Computed values

Ti3BaO6 (space group P4/mmm, #123); PW91; electronic density of states near the Fermi level (within about 0.2 eV) 0.340 states/eV per atom; near-E_F spin polarization 56.27 %; largest on-site spin moment 1.544 Bohr magnetons
SnPbGe2 (space group P-4m2, #115); r²SCAN; electronic density of states near the Fermi level (within about 0.2 eV) 0.069 states/eV per atom
Fe4As (space group Pm-3m); GGA-PBEsol; electronic density of states near the Fermi level (within about 0.2 eV) 1.139 states/eV per atom; near-E_F spin polarization -71.21 %; largest on-site spin moment 3.093 Bohr magnetons
AlInAsSb (space group R3m, #160), on the lattice of GaAlAsSb; GGA-PBEsol; electronic density of states near the Fermi level (within about 0.2 eV) 0.051 states/eV per atom
NiMnPd2O4 (space group P2/m, #10); r²SCAN; electronic density of states near the Fermi level (within about 0.2 eV) 0.264 states/eV per atom; near-E_F spin polarization 23.77 %; largest on-site spin moment 3.012 Bohr magnetons
BiAlAg6 (space group Pmm2, #25); GGA-PBE; electronic density of states near the Fermi level (within about 0.2 eV) 0.289 states/eV per atom
VWN2Se2 (space group P4/mmm), -1.5% biaxial strain in the (001) plane; r²SCAN+rVV10 (remark: doubtful: the average over energy may be far from the value at the Fermi level itself, and can even change the other way); electronic density of states near the Fermi level (within about 0.2 eV) 0.424 states/eV per atom; near-E_F spin polarization 15.63 %
SnCuNi2 (space group F-43m, #216); LDA; electronic density of states near the Fermi level (within about 0.2 eV) 0.575 states/eV per atom; mean magnitude of the group velocity on the Fermi surface 6.001 10⁵ m/s
Al2NiRu (space group P4/mmm, #123), +2% biaxial strain in the (001) plane; GGA-PBE; electronic density of states near the Fermi level (within about 0.2 eV) 0.354 states/eV per atom; mean magnitude of the group velocity on the Fermi surface 5.250 10⁵ m/s; ΔE vs. the undeformed cell 9.525 meV atom⁻¹; mean in-plane stress σ_∥ (positive = tensile) 6.142 GPa
NiRu (space group R-3m, #166); LAK; electronic density of states near the Fermi level (within about 0.2 eV) 1.164 states/eV per atom; mean magnitude of the group velocity on the Fermi surface 4.128 10⁵ m/s
WTaSi4 (space group Cmmm); GGA-PBEsol; electronic density of states near the Fermi level (within about 0.2 eV) 0.235 states/eV per atom
MoZrSiN (space group R3m, #160), on the lattice of ZrNbSiN; GGA-PBE; electronic density of states near the Fermi level (within about 0.2 eV) 0.773 states/eV per atom; mean magnitude of the group velocity on the Fermi surface 2.807 10⁵ m/s
MnZr6Te2 (space group P-62m, #189); GGA-PBEsol; electronic density of states near the Fermi level (within about 0.2 eV) 0.928 states/eV per atom; near-E_F spin polarization -11.28 %; largest on-site spin moment 0.774 Bohr magnetons
ordered Ni3Ga0.5Al0.5 (space group P4/mmm, #123), +1.5% biaxial strain in the (001) plane; GGA-PBEsol; electronic density of states near the Fermi level (within about 0.2 eV) 0.930 states/eV per atom; near-E_F spin polarization -40.21 %; largest on-site spin moment 0.256 Bohr magnetons; ΔE vs. the undeformed cell 3.060 meV atom⁻¹; mean in-plane stress σ_∥ (positive = tensile) 2.918 GPa
MoHf3N4 (space group Cmmm, #65); GGA-PBE; electronic density of states near the Fermi level (within about 0.2 eV) 0.257 states/eV per atom
MoWSiN (space group Pmm2, #25), +2% uniaxial strain along [010]; LDA; electronic density of states near the Fermi level (within about 0.2 eV) 0.404 states/eV per atom; mean magnitude of the group velocity on the Fermi surface 3.815 10⁵ m/s